First-principles data

Calculations on a two-dimensional (2D) nanosheet of S2Se6Sn3Ti (Cm, #8) (2 ML) with LDA yield a WF of 6.11 eV.
With r²SCAN+SOC, we obtain for the point defect Ga(Si) in Co3SiTa2 (P63/mmc, #194) (on 1 of 6 sublattice sites) a DOS within ~0.4 eV of EF of 0.941 states/eV per atom.
Calculations on the point defect As(S) (site 4 of 4) in S4TaW (R3m, #160) (on 1 of 16 sublattice sites) with mBEEF (remark: doubtful: it includes the strain energy of another functional's geometry) yield a substitution energy E_sub of 2.27 eV.
Calculations on the point defect Hf(Ti) (site 2 of 2) in La4O12Ti3 (R-3, #148) (on 1 of 6 sublattice sites) with HSE (remark: doubtful: it includes the strain energy of another functional's geometry) yield a substitution energy E_sub of -0.76 eV.
With HSE, we obtain for a (110)-oriented slab of BaCa2Mg (film thickness ~12 Å, plane indexed on the ordered lattice, Li replacing the outermost Ca atoms) a WF of 2.61 eV.
Calculations on RaBe2P2 (I4/mmm) with PET-MAD-S 1.6 (machine-learned potential) yield a B0 of 62 GPa.
Calculations on a neutral Hg-on-Se antisite (next to 1 Hg and 3 Zn) in Hg3ZnSe2Te2 (R3m) (32-atom cell) with r²SCAN yield a mean radial displacement of the defect's first coordination shell (positive outward) of 0.215 Å and a displacement d_max of the most displaced host atom of 0.488 Å.
With rMS-RPBEl, we obtain for the neutral point defect V(N) (next to 1 Al, 3 In and 2 Sc) in AlInN3Sc (P2/m, #10) (48-atom supercell, elemental reference states) (remark: doubtful: it includes the strain energy of another functional's geometry) a formation enthalpy of 2.13 eV.
With r²SCAN, we obtain for the neutral point defect H(i) in Ag7Al (P-1, #2) (supercell size: 24 atoms) a DOS within ~0.4 eV of EF of 0.246 states/eV per atom.
Calculations on CaCl6Mn (C2, #5) with LDA yield a magnetic moment per atom of 0.38 μ_B/atom.
Calculations on Li2CdCoN2 (Cm) with SOGGA yield a volume per atom of 10.9 Å³ per atom.
Calculations on the neutral point defect V(Se) (site 1 of 3) in PtSe3TeTi (P3m1, #156) (24-atom supercell, elemental reference states) with MS-B86bl (remark: doubtful: it includes the strain energy of another functional's geometry) yield a formation enthalpy of 2.19 eV.
With PET-OMat-S (machine-learned potential), we obtain for GaNi2Pt (I-4m2, #119) a B0 of 188 GPa.
Calculations on the (0001) facet of Hf3Mg3Zr (P63/m, #176) (thickness t = 9.9 Å) with r²SCAN+SOC yield a DOS within ~0.2 eV of EF of 0.957 states/eV per atom.
With N12, we obtain for the point defect Cu(Cd) in CdMg2S4Zn (I-42m, #121) (on 1 of 4 sublattice sites) (remark: doubtful: it includes the strain energy of another functional's geometry) a substitution energy E_sub of 1.80 eV.
With PET-OMat-S (machine-learned potential), we obtain for the neutral point defect N(i) in RuTa3 (Pm-3n, #223) (32-site supercell, μ_Ta at the Ta-rich limit) a formation enthalpy of 0.09 eV.
With GGA-PBEsol, we obtain for the (010) surface of LiAlSe2 (Pna21) (8.3 Å film) an ionisation energy of 6.22 eV.
Calculations on PdSi2 (Pnnm, #58) with GGA-PBEsol (remark: doubtful: the k-mesh, or the interpolation on it, may be too coarse) yield a DOS within ~0.4 eV of EF of 0.319 states/eV per atom.
Calculations on the (101) surface of Mg5Pt3 (I4/mcm) (9.4 Å film) with HISS yield a calculated band gap of 0.00 eV.
With r²SCAN, we obtain for the (100) facet of BrIPb (Pnma, #62) (thickness t = 8.7 Å) a calculated band gap of 3.04 eV.
With r²SCAN, we obtain for the (101) surface of Mg4NiCu (P4/mcc) (4.0 Å film) (remark: doubtful) a DOS within ~0.2 eV of EF of 0.504 states/eV per atom.
Calculations on KNaSr2Br6 (R3) with LDA yield a calculated band gap of 4.32 eV.
Calculations on N3YZr2 (P-3m1, #164) with PET-MAD-S 1.6 (machine-learned potential) yield a frequency of the lowest Γ-point optical mode (negative values denote imaginary frequencies) of 145.3 cm^-1.
Calculations on the (001) facet of NaCl-type AsNp (thickness t = 8.6 Å) with GGA-PBEsol yield a DOS within ~0.2 eV of EF of 3.866 states/eV per atom, a spin polarization near the Fermi level of 92.90 % and a highest spin magnetic moment among all atomic sites of 3.437 μB.